First-principles data

Cs<sub>2</sub>VOF<sub>5</sub> (space group I4mm) by PBEsol → Voigt–Reuss–Hill shear modulus 6.21 GPa, VRH Young's modulus 16.55 GPa, single-crystal elastic constant C11 25.24 GPa, single-crystal elastic constant C12 12.41 GPa, single-crystal elastic constant C13 12.43 GPa
Al2CS (space group I-42d) by PBEsol → Voigt–Reuss–Hill shear modulus 67.12 GPa, VRH Young's modulus 169.0 GPa, single-crystal elastic constant C11 174.4 GPa, single-crystal elastic constant C12 85.62 GPa, single-crystal elastic constant C13 90.47 GPa
Al4BAs5 (space group R3m) by PET-MAD-S 1.6 (machine-learned potential) → Voigt–Reuss–Hill shear modulus 45.73 GPa, VRH Young's modulus 114.0 GPa, single-crystal elastic constant C11 135.8 GPa, single-crystal elastic constant C12 43.49 GPa, single-crystal elastic constant C13 36.93 GPa, single-crystal elastic constant C33 171.0 GPa
Sc3GaAl2N6 (space group P-3m1) by PET-OMAD-S (machine-learned potential) → Voigt–Reuss–Hill shear modulus 128.5 GPa, VRH Young's modulus 323.4 GPa, single-crystal elastic constant C11 435.1 GPa, single-crystal elastic constant C12 131.3 GPa, single-crystal elastic constant C13 101.7 GPa, single-crystal elastic constant C33 464.4 GPa
wurtzite InP (space group P63mc) by PBEsol → Voigt–Reuss–Hill shear modulus 31.94 GPa, VRH Young's modulus 82.61 GPa, energy difference ΔE with respect to the zincblende phase 4.93 meV atom⁻¹, Poisson's ratio (Hill) 0.293, empirical-model Hv 4.823 GPa; vs measured: InP (F-43m): Young's modulus = 86 GPa, Poisson's ratio = 0.36; InP (zincblende, F-43m): shear modulus = 36.5 GPa (isotropic polycrystal average), Knoop hardness = 535 kgf/mm² (300 K)
In<sub>3</sub>Al<sub>3</sub>P<sub>2</sub>Sb<sub>4</sub> (space group P3m1) by PBEsol → Voigt–Reuss–Hill shear modulus 26.40 GPa, VRH Young's modulus 68.17 GPa, single-crystal elastic constant C11 91.90 GPa, single-crystal elastic constant C12 39.79 GPa, single-crystal elastic constant C13 28.73 GPa, single-crystal elastic constant C33 111.3 GPa
RbAuSeSO<sub>8</sub> (space group P1) by PBEsol → Voigt–Reuss–Hill shear modulus 7.10 GPa, VRH Young's modulus 17.99 GPa, frequency of the highest optical mode at Γ in the computed cell 1274 cm⁻¹, ΔE<sub>mix</sub> vs. P-1 RbAuS<sub>2</sub>O<sub>8</sub> and P-1 RbAuSe<sub>2</sub>O<sub>8</sub> 1.594 meV atom⁻¹, Poisson's ratio (Hill) 0.267, v<sub>L</sub> (polycrystal) 2.226 km/s
MgZn5Te6 (space group P3m1) by PET-OMat-S (machine-learned potential) → Voigt–Reuss–Hill shear modulus 18.53 GPa, VRH Young's modulus 48.21 GPa, single-crystal elastic constant C11 66.50 GPa, single-crystal elastic constant C12 31.11 GPa, single-crystal elastic constant C13 21.25 GPa, single-crystal elastic constant C33 82.82 GPa
Mg<sub>6</sub>GeO<sub>8</sub> (space group Fm-3m) by PET-OMAD-S (machine-learned potential) → Voigt–Reuss–Hill shear modulus 103.7 GPa, VRH Young's modulus 250.2 GPa, single-crystal elastic constant C11 255.6 GPa, single-crystal elastic constant C12 85.85 GPa, single-crystal elastic constant C44 118.5 GPa, Poisson's ratio (Hill) 0.207
Al2NP (space group Pmc21) by PET-OMAD-S (machine-learned potential) → Voigt–Reuss–Hill shear modulus 63.15 GPa, VRH Young's modulus 162.0 GPa, Poisson's ratio (Hill) 0.283, empirical-model Hv 9.535 GPa, v<sub>L</sub> (polycrystal) 8.646 km/s, transverse wave speed c<sub>T</sub> in a polycrystalline solid 4.758 km/s
MgSnSiO<sub>5</sub> (space group Cc) by PBEsol → Voigt–Reuss–Hill shear modulus 65.45 GPa, VRH Young's modulus 165.9 GPa, Poisson's ratio (Hill) 0.267, v<sub>L</sub> (polycrystal) 6.865 km/s, transverse wave speed c<sub>T</sub> in a polycrystalline solid 3.869 km/s
LiTl2AlCl6 (space group Fm-3m) by PBEsol → Voigt–Reuss–Hill shear modulus 16.37 GPa, VRH Young's modulus 41.78 GPa, single-crystal elastic constant C11 49.62 GPa, single-crystal elastic constant C12 21.81 GPa, single-crystal elastic constant C44 18.26 GPa